DFT results

* TaNb$_2$Os$_3$Rh$_6$ intermetallic (space group C2/m, #12): r2SCAN mean distance from Ta to its 12 nearest neighbours 2.742 Å, mean distance from Nb to its 12 nearest neighbours 2.743 Å
* TaV$_2$Ru$_3$Co$_3$Pt$_3$ (space group P$\bar{1}$, #2): r2SCAN mean distance from Ta to its 12 nearest neighbours 2.676 Å